Calculated properties

amorphous Ga-Zn oxide (Ga:Zn = 1:5), O atom (bonded to 1 Ga and 3 Zn; 3.56 Å from the defect) at interstitial H (charge +1; as a hydroxyl; nearest metals Zn at 2.4 Å, Zn at 2.6 Å, Zn at 3.1 Å, Ga at 3.1 Å and Zn at 3.1 Å) by LAK on r2SCAN geometries (remark: such values missed their lab check; a learned potential made the glass) -> oxygen-17 quadrupolar coupling C_Q 2.66 MHz
amorphous CaMgSi2O6, reaction Ca-O + H2 → Ca-H + H-O of one molecule with one Ca-O bond, at one 2.33 Å bond picked as typical, with the attacked Ca bonded to 8 O, and the leaving O to 1 Si, 1 Mg and 2 Ca at angles of 84°, 91° and 140° to the bond by PBE0-D3(BJ) on r2SCAN+rVV10 geometries (remark: barely checked against measurements; a learned potential made the glass; other bonds change too; probably about 0.2 eV too low, to judge by coupled cluster on molecules; the search is unsure in glasses with a metal; includes the molecule's move from another atom, where it may react more easily) -> ΔE‡ relative to the molecule's lowest minimum beside the bond 1.48 eV